Simulation summary

With DFT (r2SCAN), we obtain for Ni3Pt4Si in I4/mmm, tetragonal a worst-axis resistivity scaling figure of merit ρ_0 × λ of 12.5 ×10⁻¹⁶ Ω m² and a spin polarization of the current of 54 %.
Calculations on Fe2P3Se in Pm, monoclinic with DFT (r2SCAN) yield a plasma frequency of 2.05 eV, an rms Fermi velocity ⟨v_F²⟩^(1/2) of 3.66 ×10⁵ m/s, a product of electrical resistivity ρ and carrier mean free path λ of 43.7 ×10⁻¹⁶ Ω m², a minimum plasma frequency of 1.22 eV, a ħω_p (max) of 2.99 eV and a ρλ product along the best axis of 21.0 ×10⁻¹⁶ Ω m².
Calculations on Na3Np2HfS6 in C2/m, monoclinic with DFT (r2SCAN) yield a size of the spin moment per neptunium atom with spin-orbit interaction included of 3.44 Bohr magnetons.
With DFT (r2SCAN), we obtain for Ca2Cu3GaAl4 in P-4m2, tetragonal a bare conduction-electron plasma energy E_p of 5.75 eV, a minimum unscreened plasma energy over polarizations of 4.75 eV, a lowest bulk plasmon energy of 13.25 eV, a localized surface plasmon resonance quality factor −ε_1/ε_2 at 633 nm of 0.52, a fraction of incident sunlight absorbed by an opaque specimen of 32 % and a daylight transmittance of a 10 nm film of 30 %.
With DFT (r2SCAN), we obtain for YMg2Pd5 in I4/mmm a computed band-gap energy of 0.0 eV.
Calculations on ScNi5In7 in Imm2, orthorhombic with DFT (r2SCAN) yield an avg. Bader charge (Sc) of 1.48 e, an avg. Bader charge (Ni) of -0.38 e and an avg. Bader charge (In) of 0.06 e.
With DFT (r2SCAN), we obtain for Sr2MgCuZn2 in Ibam, orthorhombic an electric field gradient (EFG) V_zz at strontium nuclei of -3.12 ×10²¹ V/m², a (V_xx − V_yy)/V_zz at the Sr site of 0.07, a size of the Sr NMR quadrupolar coupling C_Q of 23.0 MHz, a Sr NQR frequency ν_NQR (highest line) of 3.83 MHz, an electric field gradient (EFG) V_zz at magnesium nuclei of 1.34 ×10²¹ V/m² and a (V_xx − V_yy)/V_zz at the Mg site of 0.38.
With r²SCAN+U, we obtain for NiV2Te2O10 in P-1 a number of 5p electrons per tellurium atom in filled states of 1.8, a centroid of the occupied Te 5p PDOS (E_VBM = 0) of -4.55 eV, a number of 2p electrons per oxygen atom in filled states of 4.9 and a centroid of the occupied O 2p PDOS (E_VBM = 0) of -2.99 eV.
Calculations on antiperovskite Mn3NiN with DFT (r2SCAN) yield a Fermi-level DOS projected onto Mn 3d orbitals (per eV per Mn atom) of 0.52, a Fermi-level DOS projected onto Ni 3d orbitals (per eV per Ni atom) of 0.66 and a Fermi-level DOS projected onto N 2p orbitals (per eV per N atom) of 0.094.
With hybrid DFT (HSE06), we obtain for Tl3CdMn2Cl9 in P-3m1, trigonal a computed minimum vertical gap between the valence and conduction bands of 4.27 eV and a computed energy gap including spin-orbit interaction of 4.24 eV.
Calculations on Fr2Cd2Te2S in C2/m, monoclinic with r²SCAN+rVV10 yield a number of 3p electrons per sulfur atom in filled states of 5.3 and a centroid of the occupied S 3p PDOS (E_VBM = 0) of -1.16 eV.
With r²SCAN + spin-orbit coupling, we obtain for C4H12N2S2Zn in C2/c, monoclinic an E_g (r2SCAN+SOC) of 4.37 eV.